First-principles data

compound & symmetry & case & method & minimum P-Ir distance [Å] & minimum P-Si distance [Å] & P offset from the closest perfect-lattice Si position (a vacancy) [Å] \\
\hline
iridium monosilicide & No. 62 & phosphorus in an interstitial position, most stable site, P takes a site of Si and pushes that atom out, P next to 6 Ir and 2 Si, host Si displaced off the lattice sites & r2SCAN & 2.31 & 2.68 & 0.09 \\